PBEsol run on SnSiO4 (I-4) finished: lowest zone-centre optic mode frequency (negative when imaginary) = 119.9 cm-1, mean clamped-ion dielectric constant = 2.632, long-wavelength index of refraction (isotropic average) = 1.622, birefringence (n_e − n_o) = 0.018
PET-OMAD-S (machine-learned potential) run on orthorhombic In₃AlAs₃Sb (Pmm2) finished: lowest zone-centre optic mode frequency (negative when imaginary) = 49.23 cm-1
MACE-MPA-0 (machine-learned potential) run on BiScO3 (P4mm), at 4 GPa finished: lowest zone-centre optic mode frequency (negative when imaginary) = -112.8 cm-1
MACE-MPA-0 (machine-learned potential) run on orthorhombic CdZn₆O₇ (Imm2) finished: lowest zone-centre optic mode frequency (negative when imaginary) = 47.07 cm-1
MACE-MPA-0 (machine-learned potential) run on WMoN2 (P3m1) finished: lowest zone-centre optic mode frequency (negative when imaginary) = 82.78 cm-1
PET-OMat-S (machine-learned potential) run on TiCoNi2Si4 (Pm) finished: lowest zone-centre optic mode frequency (negative when imaginary) = 85.05 cm-1
PET-MAD-S 1.6+D3(BJ) (machine-learned potential) run on monoclinic Y₃Sc₂InN₆ (Pm) finished: lowest zone-centre optic mode frequency (negative when imaginary) = 102.5 cm-1
LDA run on wurtzite AlN (P6₃mc), -1.5% biaxial strain in the (0001) plane, other dimensions held finished: lowest zone-centre optic mode frequency (negative when imaginary) = 233.5 cm-1
PBEsol run on rhombohedral Na₂FBr (R3̄m), on the lattice of Na2FCl finished: lowest zone-centre optic mode frequency (negative when imaginary) = 130.1 cm-1, mean clamped-ion dielectric constant = 2.675
PET-OMat-S (machine-learned potential) run on tetragonal Fe₄Co₃Pt (P4/mmm) finished: lowest zone-centre optic mode frequency (negative when imaginary) = 109.1 cm-1
Stillinger-Weber (force field) run on trigonal Hg₅Zn₃S₇Se (P3m1) finished: lowest zone-centre optic mode frequency (negative when imaginary) = 22.29 cm-1
Tersoff (force field) run on rhombohedral GeSi₃ (R3m), at 0.5 GPa finished: lowest zone-centre optic mode frequency (negative when imaginary) = 144.2 cm-1
PBEsol run on hexagonal Ca₂Sc₂CAs₂ (P6̄m2), +1.2% uniaxial strain along [0001] finished: lowest zone-centre optic mode frequency (negative when imaginary) = 76.79 cm-1
optB88-vdW run on rhombohedral ScBiSe₂Te (R3m) finished: lowest zone-centre optic mode frequency (negative when imaginary) = 44.52 cm-1
PET-OMAD-S (machine-learned potential) run on trigonal ZrMo₃N₄ (P3̄m1) finished: lowest zone-centre optic mode frequency (negative when imaginary) = 125.0 cm-1
PBEsol run on trigonal Cs₂CuScCl₆ (P3̄m1) finished: lowest zone-centre optic mode frequency (negative when imaginary) = -25.42 cm-1